Simulation summary

compound & case & functional & remark & result \\
\hline
titanium-doped ZrO₂, monoclinic P21/c polymorph, 25% cation-site doping & no applied stress, one SQS realization with cell contents Zr₂₄Ti₈O₆₄ & r2SCAN+rVV10 & not checked against measurements & isotropic aggregate bulk modulus, (KV + KR)/2 154 GPa; VRH shear modulus 79 GPa \\
a-InGaZnO₄ (low density, 5.53 g/cc) & mean spectrum of 8 random O atoms, undefected host, quenched structure no. 2, broadening width 1 eV, energies corrected to reproduce the experimental peak in ZnO & LAK with a full core hole on r2SCAN geometries & such values missed their lab check; a learned potential made the glass & photon energy at which the O K-edge absorption cross section first reaches 0.25 Mb 531.96 eV; centre of gravity of the oxygen K-edge X-ray absorption spectrum over 528–548 eV 538.58 eV; X-ray absorption peak energy Ep (O K edge, 1st of 2 peaks) 534.1 eV; O K-edge absorption peak energy (2nd of 2 peaks) 544.9 eV \\
polar orthorhombic (Pca21) HfO2 with Al on 6.25% of the cation sites and compensating vacancies on 1.56% of the O sites & clamped to the polar phase's (001) plane at -3% biaxial strain, in its own lowest orientation, one quasi-random Hf30Al2O63 cell & r2SCAN+rVV10 & - & CN_eff(Al) 5.1; average bond distance of Al to its bonded neighbors 1.906 Å; CN_eff(Hf) 6.6; average bond distance of Hf to its bonded neighbors 2.115 Å; CN_eff(O) 3.3; average bond distance of O to its bonded neighbors 2.099 Å \\
monoclinic hafnium dioxide & point defect Sn_Hf, total spin moment of 0 μB in the 0 charge state and 1 μB in the -1 charge state & HSE06 + one-dimensional multiphonon theory & one charge is never the lowest (negative U); from an extrapolated curve; near or past the s-wave limit, so it only shows fast capture; such values missed their lab check badly, and real capture can be far faster & σn(T = 300 K) for direct multiphonon capture of an electron at a defect of charge 0 5.3e-14 cm²; σn(T = 150 K) for direct multiphonon capture of an electron at a defect of charge 0 8.1e-14 cm²; σn(T = 450 K) for direct multiphonon capture of an electron at a defect of charge 0 4e-14 cm²; nonradiative electron capture coefficient at 300 K, direct multiphonon emission, for a center initially in charge state 0 5e-07 cm³/s; thermal activation energy of σn near 300 K, electron capture at q = 0 -0.02 eV \\
methylated a-SiO₂ (SiOCH model) with 2.8 Si-CH₃ and 1.4 OH per nm² & reaction O-H* + Ru(acac)2(CO)2 → O-Ru(acac)(CO)2* + Hacac (Ru(acac)2(CO)2 = bis(acetylacetonato)dicarbonylruthenium), slab cell with a surface area of 1.45 nm² & ωB97M-V//r2SCAN+rVV10 & r2SCAN+rVV10 missed its lab check on barriers; one patch of a glass that a learned potential made; the slab may have a lower form & activation energy Ea referenced to the adsorbed state 1.25 eV; TS energy relative to separated reactants 0.07 eV \\
polar orthorhombic (Pca21) ZrO2 with Se on 1.56% of the anion sites & unstrained Zr₃₂O₆₃Se supercell & r2SCAN+rVV10 & - & mean net Bader charge of Zr 2.68 e; mean net Bader charge of O -1.34 e; mean net Bader charge of Se -1.00 e \\
gas-phase reaction [ZrF4]2 → 2 ZrF4 & - & a collision-limit estimate on ωB97M-V//PBE0-D3(BJ) & not checked against measurements & log10 k∞ (s⁻¹), upper bound, 200 °C 6.6; log10 k∞ (s⁻¹), upper bound, 300 °C 8.5; log10 k∞ (s⁻¹), upper bound, 400 °C 9.9 \\
surface reaction MoO(CH₃)Cl₃_ads → MoOCl₃_ads + CH₃_ads over Mo(111) & - & harmonic transition-state theory on RPBE//rev-vdW-DF2 & only an estimate, as no saddle converged; a reactant or product has no intact minimum; further bonds break past the saddle & decadic logarithm of the forward rate coefficient in s⁻¹ at 200 °C 5.2; decadic logarithm of the forward rate coefficient in s⁻¹ at 300 °C 6.9; decadic logarithm of the forward rate coefficient in s⁻¹ at 400 °C 8.0 \\
amorphous indium gallium zinc oxide with an atomic ratio of In:Ga:Zn = 2:1:2 & Zn atom (bonded to 4 O; 3.07 Å from the defect) at an O vacancy holding two H (charge 0; as two H on metals; the missing O was bonded to 2 In and 2 Zn; nearest metals In at 2.2 Å, In at 2.2 Å, Zn at 2.6 Å, Zn at 3.1 Å and In at 3.7 Å) & DFT (r2SCAN) & such values missed their lab check; a learned potential made the glass & ⁶⁷Zn quadrupole coupling C_Q (eQV_zz/h) 25.0 MHz; asymmetry ηQ of the quadrupole coupling tensor 0.74 \\
a-InZnO (In:Zn = 1:2) & O atom (bonded to 2 In and 2 Zn; 2.68 Å from the defect) at interstitial H (charge -1; as H on metal; nearest metals Zn at 1.6 Å, Zn at 1.8 Å, Zn at 2.3 Å, Zn at 3.1 Å and In at 3.3 Å) & DFT (r2SCAN) & not checked against measurements; a learned potential made the glass; usually not the lowest form at this charge; includes a lasting rearrangement of the glass; without the cell's charged background, about 0.2 eV higher per unit of positive charge; with the core hole its sign may differ & initial-state O 1s binding energy relative to the average for oxygen in the defect-free film -0.04 eV; defect-induced initial-state shift in the O 1s binding energy of the same atom 0.06 eV \\
bare Ru(0001) & reaction HfCl4 → HfCl3* + Cl* at a full inhibitor layer of aniline (bound by aniline → C6H6N* + ½ H2; 1.9 per nm²), 1.57 nm² cell & rev-vdW-DF2//r2SCAN+rVV10 & not checked against measurements & TS energy relative to separated reactants -2.81 eV; activation energy Ea referenced to the adsorbed state 0.01 eV; shift of the transition-state energy by the inhibitor, inhibited less uninhibited surface, each at its best site -0.48 eV; energy of the adsorbed products relative to the separated reactants -3.04 eV \\
Al₂O₃ with an amorphous structure & one Ar atom, energetically preferred site in one glass model, centered 2.48 Å from the nearest atom of the unperturbed network, closest approach Ar–O at 2.66 Å & r2SCAN on r2SCAN+rVV10 geometries & not checked against measurements; a learned potential made the glass; bonds of the glass change; counted from a lower form of the glass & solution energy E_sol (gas-phase reference, negative = bound) 1.66 eV \\
bare W(110) surface & reaction [C4H12NSi]* + Ta(NMe2)5 → NMe2* + [C4H12NSi]Ta(NMe2)4* (Ta(NMe2)5 = pentakis(dimethylamido)tantalum) at a full inhibitor layer of bis(dimethylamino)dimethylsilane (bound by SiMe2(NMe2)2 → SiC4H12N* + C2H6N*; 1.3 per nm²), 10 Pa gas pressure, 1.48 nm² cell & transition-state theory on rev-vdW-DF2//r2SCAN+rVV10 & not checked against measurements; from a constrained structure, not a true saddle; with estimated vibrations & log10 of the first-order rate constant for reaction of the adsorbed species, in s⁻¹, at 250 °C -32.7 \\
elementary step SiCl₂N(C(CH₃)(NCH₃))(CH₃)* → SiCl₂* + Me-amd* over Si-terminated RhSi(011) (structure type MnP, b < a < c setting) & Me-amd: N,N'-dimethylacetamidinate & r2SCAN+rVV10//rev-vdW-DF2 & not checked against measurements & reaction energy for separately adsorbed reactants and products -0.02 eV \\
gas-phase reaction AlMe(OMe)2 → Al(OMe)2 + Me & - & r2SCAN-D4//PBE0-D3(BJ) & not checked against measurements & enthalpy of bond dissociation at 298 K 326.4 kJ mol⁻¹ \\
the reaction CH2NC* → CHNC* + H* on Rh(111) & - & RPBE//rev-vdW-DF2 & - & energy barrier for the surface reaction from the adsorbed initial state 1.08 eV \\